First-principles data

Within r²SCAN+rVV10, one layer of pseudomorphic Pd on Cu(111) (remark: the added element's arrangement is assumed) is found to have a d-band center εd (top-layer Pd, vs. EF) of -2.60 eV. Within r²SCAN+rVV10, a pseudomorphic monolayer of Pd on Mo(110) (remark: the added element's arrangement is assumed) is found to have a d-band center εd (top-layer Pd, vs. EF) of -2.57 eV.